crystal & space group & system & functional & result \\
\hline
dimolybdenum carbide & #162 & gold-on-molybdenum substitution, 16.7% Au & BEEF-vdW & DOS near EF (about ±0.4 eV) 0.532 states/eV per atom \\
Y8GeP3Te4 & R-3m & neutral Y interstitial, 32-atom cell & hybrid DFT (HSE06) & DOS near EF (about ±0.4 eV) 0.350 states/eV per atom \\
Hf3Nb3B4 & #38 & - & HISS & DOS near EF (about ±0.4 eV) 0.464 states/eV per atom; ΔH_mix relative to Nb3B2 (P4/mbm) and Hf3B2 (P4/mbm) 11.50 meV atom⁻¹ \\
NbW3S6Se2 & #187 & neutral sulfur vacancy (site 1 of 3), 36-atom cell & GFN1-xTB (tight binding) & DOS near EF (about ±0.4 eV) 0.354 states/eV per atom \\
Ta3W3B4 & #5 & neutral boron vacancy (site 2 of 3), 30-atom cell & SOGGA11 & DOS near EF (about ±0.4 eV) 0.301 states/eV per atom \\
FeAl6 & Cmcm & As substituting for Al (site 3 of 3), 1 in 24 & TM & DOS near EF (about ±0.4 eV) 0.386 states/eV per atom \\
NbV2 & #227 & - & DFT (PBEsol) & DOS near EF (about ±0.4 eV) 1.264 states/eV per atom \\
L12 Pt3Sn & Pm-3m & - & r²SCAN-L & DOS near EF (about ±0.4 eV) 0.335 states/eV per atom \\